Computed values

When ScTiBe10 (P6/mmm) is calculated with DFT (r2SCAN), the computed E_g is 0.0 eV.